Task: estimate the r2SCAN meta-GGA result for Hf16Nb17Ge15 (Cm).
Answer: net moment 0.00 μB per atom

Task: estimate the r2SCAN meta-GGA result for BaGeSe2 (Pbcm).
Answer: net moment 0.00 μB per atom

Task: estimate the r²SCAN+rVV10 result for ZrTiSe4 (P2/m).
Answer: net moment 0.00 μB per atom

Task: estimate the r²SCAN+rVV10 result for BaLa2ZnSe5 (P21/c).
Answer: net moment 0.00 μB per atom

Task: estimate the r²SCAN+rVV10 result for Cs4AsCl3 (P21).
Answer: net moment 0.00 μB per atom

Task: estimate the HSE06 hybrid DFT result for MgCd2BeS4 (C2221).
Answer: net moment 0.00 μB per atom

Task: estimate the rev-vdW-DF2 result for Al2OSe2 (R-3m).
Answer: net moment 0.00 μB per atom

Q: What does r²SCAN+rVV10 give for Cu2Nb2Se3S (P212121)?
A: The net moment is 0.00 μB per atom.

Q: What does r2SCAN meta-GGA give for Fe2Cu2Si (Cmcm)?
A: The net moment is 1.00 μB per atom.

Task: estimate the r2SCAN meta-GGA result for Hg3WO5 (P3m1).
Answer: net moment 0.00 μB per atom

Q: What does r2SCAN meta-GGA give for Zn2TiGe2O8 (Cmc21)?
A: The net moment is 0.00 μB per atom.

Q: What does r²SCAN+rVV10 give for Ba2Sr2ZrW3O6N6 (C2)?
A: The net moment is 0.00 μB per atom.

Task: estimate the r²SCAN+U result for CuMn3O7 (P-1).
Answer: net moment 0.73 μB per atom

Task: estimate the r²SCAN+rVV10 result for LiMgScTe3 (P-31m).
Answer: net moment 0.00 μB per atom

Task: estimate the r²SCAN+rVV10 result for Ag3In2(PO4)3 (C2/c).
Answer: net moment 0.00 μB per atom

Task: estimate the r²SCAN+rVV10 result for Sr2BiAlS5 (Pnma).
Answer: net moment 0.00 μB per atom

Task: estimate the r²SCAN+rVV10 result for ThO(CO3) (P-62c).
Answer: net moment 0.00 μB per atom

Q: What does r2SCAN meta-GGA give for Y2Sc3RuSn2 (P4/mmm) (remark: the magnetic order is undecided)?
A: The net moment is 0.00 μB per atom.

Task: estimate the r2SCAN meta-GGA result for Ti5Cu4 (I4/mmm).
Answer: net moment 0.00 μB per atom

Task: estimate the rev-vdW-DF2 result for Y2CBr2 (R-3m).
Answer: net moment 0.00 μB per atom

Task: estimate the r²SCAN+rVV10 result for Rb3LiSi4 (P213).
Answer: net moment 0.00 μB per atom

Q: What does HSEsol give for AuIn26As26I (R3m)?
A: The net moment is 0.00 μB per atom.

Task: estimate the r2SCAN meta-GGA result for Li5Rh3In8 (Pm-3m).
Answer: net moment 0.00 μB per atom

Q: What does r²SCAN+rVV10 give for Tl2CdTe4 (I-4)?
A: The net moment is 0.00 μB per atom.

Q: What does r2SCAN meta-GGA give for Ta2GaAl (P4mm)?
A: The net moment is 0.00 μB per atom.

Task: estimate the r2SCAN meta-GGA result for Li2CaAl4Te8 (P-4).
Answer: net moment 0.00 μB per atom

Task: estimate the r2SCAN meta-GGA result for Nb3Pt2B7 (P-3m1).
Answer: net moment 0.00 μB per atom

Task: estimate the r²SCAN+D4 result for Nb2TeBr3 (C2/m).
Answer: net moment 0.00 μB per atom

Q: What does r²SCAN+U give for Ba16Ni15MnO32 (P2/m) (remark: the magnetic order is undecided)?
A: The net moment is 0.05 μB per atom.

Q: What does r2SCAN meta-GGA give for La2Hf3O9 (C2/c)?
A: The net moment is 0.00 μB per atom.

Task: estimate the r²SCAN+U+rVV10 result for Mn7Pt2I14 (P-3) (remark: the magnetic order is undecided).
Answer: net moment 0.22 μB per atom

Q: What does r2SCAN meta-GGA give for In2Hf7N8 (R-3m)?
A: The net moment is 0.00 μB per atom.